DFT results

Calculations on Ni$_{3}$Si (Pm-3m, no. 221) with DFT (LDA) (remark: doubtful: the average over energy may be far from the value at the Fermi level itself, and can even change the other way) yield a density of states within about 0.2 eV of the Fermi level of 0.523 states/eV per atom.